Computed values

At the r²SCAN+rVV10 shifted to the HSE06 gap level, C8H5FeNO2S (space group P21/m, No. 11) shows a direct absorption onset at α = 1 μm⁻¹ of 4.25 eV, a calculated onset energy in excess of the band gap Eg of 0.17 eV, a direct absorption onset at α = 10 μm⁻¹ of 4.31 eV, a direct-transition absorption coefficient α(589 nm) of 0.00 per μm and an ideal PCE at 0.5 μm absorber thickness (direct transitions only) of 0.0 %.

According to r²SCAN shifted to the HSE06 gap, Rb2SiP4O13 (space group P-1, No. 2) has a direct absorption onset at α = 1 μm⁻¹ of 8.12 eV, a calculated onset energy in excess of the band gap Eg of 0.80 eV, a direct absorption onset at α = 10 μm⁻¹ of 9.31 eV, a direct-transition absorption coefficient α(589 nm) of 0.00 per μm and an ideal PCE at 0.5 μm absorber thickness (direct transitions only) of 0.0 %.

According to r²SCAN+rVV10 shifted to the HSE06 gap, KDySe2 (space group R-3m, No. 166) (remark: 4f levels left out) has a direct absorption onset at α = 1 μm⁻¹ of 3.58 eV, a calculated onset energy in excess of the band gap Eg of 0.88 eV, a direct absorption onset at α = 10 μm⁻¹ of 3.67 eV, a direct-transition absorption coefficient α(589 nm) of 0.00 per μm and an ideal PCE at 0.5 μm absorber thickness (direct transitions only) of 0.7 %.

According to r²SCAN shifted to the HSE06 gap, Ba5Tm8Zn4O21 (space group I4/m, No. 87) (remark: 4f levels left out) has a direct absorption onset at α = 1 μm⁻¹ of 5.54 eV, a calculated onset energy in excess of the band gap Eg of 0.58 eV, a direct absorption onset at α = 10 μm⁻¹ of 6.10 eV, a direct-transition absorption coefficient α(589 nm) of 0.00 per μm and an ideal PCE at 0.5 μm absorber thickness (direct transitions only) of 0.0 %.